Calculations on a Co substitutional (CoGe) in diamond-cubic germanium (most stable geometry for each charge state) with HSE06 hybrid DFT yield a lowest principal value of the elastic dipole (positive if it expands the crystal) (charge -1, Fermi level at the valence band top) of -5.5 eV, a middle principal value of the elastic dipole (positive if it expands the crystal) (charge -1, Fermi level at the valence band top) of 2.0 eV and a highest principal value of the elastic dipole (positive if it expands the crystal) (charge -1, Fermi level at the valence band top) of 2.0 eV.

Calculations on the dissociation of adsorbed PF<sub>3</sub> into adsorbed PF<sub>2</sub> and F on the Al/Rh-terminated RhAl(110) surface with harmonic transition-state theory on optB88-vdW//rev-vdW-DF2 (remark: the same calculation in rev-vdW-DF2 missed its lab check on barriers) yield a log10 of the forward rate constant in s⁻¹ (200 °C) of 4.6, a log10 of the forward rate constant in s⁻¹ (300 °C) of 6.1, a log10 of the forward rate constant in s⁻¹ (400 °C) of 7.2, a log10 of the backward rate constant in s⁻¹ (300 °C, per site at unit coverages) of 3.3 and a log10 of the reaction probability per collision from the gas (300 °C) of 0.0.

With transition-state theory with Eckart tunneling on ωB97M-V//ωB97X-D3(BJ) (ωB97X-V for some structures), we obtain for the homogeneous gas-phase silylation step NiCl<sub>2</sub> + Si<sub>2</sub>H<sub>6</sub> → Ni(SiH<sub>3</sub>)Cl + SiH<sub>3</sub>Cl (remark: not checked against measurements) a log10 of the reaction probability per collision (100 °C, high-pressure limit) of -11.2, a log10 of the reaction probability per collision (200 °C, high-pressure limit) of -9.7, a log10 of the reaction probability per collision (300 °C, high-pressure limit) of -8.7 and a log10 of the reaction probability per collision (400 °C, high-pressure limit) of -8.0.

Calculations on Zn<sub>3</sub>Lu (Pnma, #62) (r2SCAN-optimized geometry with lattice parameters b < a < c) with r2SCAN meta-GGA yield a mean Fermi velocity of 5.79 ×10⁵ m/s.